{"formula": "isolated Ge⁰–Ir⁰ atom pair", "case": "classical trajectories on the repulsive branch of the lowest potential curve found, at the stated c.m. energy", "xc": "scalar-relativistic MP2", "remark": "not checked against measurements", "σMT(E = 100 eV) [Å²]": 4.58, "σMT(E = 300 eV) [Å²]": 3.02}
{"formula": "isolated Ba⁰–Ta⁰ atom pair", "case": "classical trajectories on the repulsive branch of the lowest potential curve found, at the stated c.m. energy", "xc": "scalar-relativistic Hartree-Fock", "remark": "not checked against measurements", "σMT(E = 100 eV) [Å²]": 6.01, "σMT(E = 300 eV) [Å²]": 3.84, "σMT(E = 1000 eV) [Å²]": 2.17, "σMT(E = 3000 eV) [Å²]": 1.21}
{"formula": "isolated Ne⁰–Y⁰ atom pair", "case": "classical trajectories on the repulsive branch of the lowest potential curve found, at the stated c.m. energy", "xc": "scalar-relativistic ωB97M-V", "remark": "not checked against measurements", "σMT(E = 100 eV) [Å²]": 3.12, "σMT(E = 300 eV) [Å²]": 1.78, "σMT(E = 1000 eV) [Å²]": 0.892, "σMT(E = 3000 eV) [Å²]": 0.402}
{"formula": "isolated I⁰–Xe⁰ atom pair", "case": "classical trajectories on the repulsive branch of the lowest potential curve found, at the stated c.m. energy", "xc": "scalar-relativistic LDA", "remark": "not checked against measurements", "σMT(E = 100 eV) [Å²]": 6.52, "σMT(E = 300 eV) [Å²]": 4.00, "σMT(E = 1000 eV) [Å²]": 2.18, "σMT(E = 3000 eV) [Å²]": 1.15}
{"formula": "isolated Rh⁰–La⁰ atom pair", "case": "classical trajectories on the repulsive branch of the lowest potential curve found, at the stated c.m. energy", "xc": "scalar-relativistic Hartree-Fock", "remark": "not checked against measurements", "σMT(E = 100 eV) [Å²]": 5.08, "σMT(E = 300 eV) [Å²]": 3.45, "σMT(E = 1000 eV) [Å²]": 2.01, "σMT(E = 3000 eV) [Å²]": 1.09}
{"formula": "isolated Mg⁰–Y⁰ atom pair", "case": "classical trajectories on the repulsive branch of the lowest potential curve found, at the stated c.m. energy", "xc": "scalar-relativistic r2SCAN", "remark": "not checked against measurements", "σMT(E = 100 eV) [Å²]": 3.77, "σMT(E = 300 eV) [Å²]": 2.04, "σMT(E = 1000 eV) [Å²]": 0.989, "σMT(E = 3000 eV) [Å²]": 0.455}
{"formula": "an isolated pair of neutral O and W atoms", "case": "lowest electronic state found, classical scattering by the repulsive part of the potential, by centre-of-mass energy", "xc": "scalar-relativistic ωB97M-V", "remark": "not checked against measurements", "σMT(E = 100 eV) [Å²]": 2.71, "σMT(E = 300 eV) [Å²]": 1.73, "σMT(E = 1000 eV) [Å²]": 0.915, "σMT(E = 3000 eV) [Å²]": 0.446}
{"formula": "isolated La⁰–Au⁰ atom pair", "case": "classical trajectories on the repulsive branch of the lowest potential curve found, at the stated c.m. energy", "xc": "scalar-relativistic MP2", "remark": "not checked against measurements", "σMT(E = 100 eV) [Å²]": 5.71, "σMT(E = 300 eV) [Å²]": 3.84, "σMT(E = 1000 eV) [Å²]": 2.29, "σMT(E = 3000 eV) [Å²]": 1.29}